Simulation summary

Formula & Symmetry & Functional & Energy relative to the composition-weighted average of SrZnO$_2$ and CaZnO$_2$ in their Pnma forms [meV atom⁻¹] \\
\hline
Sr$_3$CaZn$_4$O$_8$ & #6 & DFT-PBEsol & 9.648 \\